{"formula": "Ca2AuIn8", "sg": "P4/mmm", "case": "temperature: 300", "xc": "self-consistent phonons (a learned potential corrected by r2SCAN, on DFT's structure as the potential relaxed it when warm)", "lowest static frequency in the superlattice at 300 K by SCPH in a potential corrected to r2SCAN [cm⁻¹]": -4, "static frequency of the softest mode that doubles the cell at 300 K by SCPH in a potential corrected to r2SCAN [cm⁻¹]": -4, "static frequency of the lowest optical mode at Γ at 300 K by SCPH in a potential corrected to r2SCAN [cm⁻¹]": 38, "anharmonicity σ, with zero-point motion, at 300 K by SCPH in a potential corrected to r2SCAN": 0.30, "volume at 300 K by SCPH in a potential corrected to r2SCAN [Å³ per atom]": 25.77, "vibrational free energy at 300 K by SCPH in a potential corrected to r2SCAN [meV per atom]": -67.7}
{"formula": "Zn4Al", "sg": "R-3m", "case": "temperature: 300", "xc": "self-consistent phonons (a learned potential corrected by r2SCAN, on DFT's structure as the potential relaxed it when warm)", "lowest static frequency in the superlattice at 300 K by SCPH in a potential corrected to r2SCAN [cm⁻¹]": 32, "static frequency of the softest mode that doubles the cell at 300 K by SCPH in a potential corrected to r2SCAN [cm⁻¹]": 32, "static frequency of the lowest optical mode at Γ at 300 K by SCPH in a potential corrected to r2SCAN [cm⁻¹]": 58, "anharmonicity σ, with zero-point motion, at 300 K by SCPH in a potential corrected to r2SCAN": 0.34, "volume at 300 K by SCPH in a potential corrected to r2SCAN [Å³ per atom]": 15.06, "vibrational free energy at 300 K by SCPH in a potential corrected to r2SCAN [meV per atom]": -37.4}
{"formula": "Ca2BiF", "sg": "P4/nmm", "case": "temperature: 300", "xc": "self-consistent phonons (a learned potential corrected by r2SCAN, on DFT's structure as the potential relaxed it when warm)", "lowest static frequency in the superlattice at 300 K by SCPH in a potential corrected to r2SCAN [cm⁻¹]": -35, "static frequency of the softest mode that doubles the cell at 300 K by SCPH in a potential corrected to r2SCAN [cm⁻¹]": -35, "static frequency of the lowest optical mode at Γ at 300 K by SCPH in a potential corrected to r2SCAN [cm⁻¹]": 13, "static frequency of the lowest optical mode at Γ, if it's polar, at 300 K by SCPH in a potential corrected to r2SCAN [cm⁻¹]": 13, "anharmonicity σ at 300 K by SCPH in a potential corrected to r2SCAN": 0.459, "volume at 300 K by SCPH in a potential corrected to r2SCAN [Å³ per atom]": 26.75}
{"formula": "Tl2PbO4", "sg": "Fd-3m", "case": "temperature: 300", "xc": "self-consistent phonons (a learned potential corrected by r2SCAN, on DFT's structure as the potential relaxed it when warm)", "lowest static frequency in the superlattice at 300 K by SCPH in a potential corrected to r2SCAN [cm⁻¹]": 16, "static frequency of the softest mode that doubles the cell at 300 K by SCPH in a potential corrected to r2SCAN [cm⁻¹]": 16, "static frequency of the lowest optical mode at Γ at 300 K by SCPH in a potential corrected to r2SCAN [cm⁻¹]": 49, "anharmonicity σ, with zero-point motion, at 300 K by SCPH in a potential corrected to r2SCAN": 0.34, "volume at 300 K by SCPH in a potential corrected to r2SCAN [Å³ per atom]": 16.77, "vibrational free energy at 300 K by SCPH in a potential corrected to r2SCAN [meV per atom]": -9.1}